| Compound | Symmetry | Case | Theory | Kinetic energy distribution (KED) fraction for the most strongly contributing of 3 N atoms located 1.53 Å from the defect B | Kinetic energy distribution (KED) fraction for the 2nd most contributing of 3 N atoms located 1.53 Å from the defect B | KE(N)/KE(mode) for N at 1.53 Å from defect B (3rd highest ratio of 3 such atoms) | Proportion of the vibrational mode's kinetic energy localised on the boron of the defect |
|---|---|---|---|---|---|---|---|
| wurtzite GaN | P63mc | B on Ga's site next to a vacancy of N, charge +1, C3v symmetry, local vibrational mode: the 5th highest of 5, 2-fold degenerate, in a phonon gap | r2SCAN | 0.21 | 0.21 | 0.20 | 0.19 |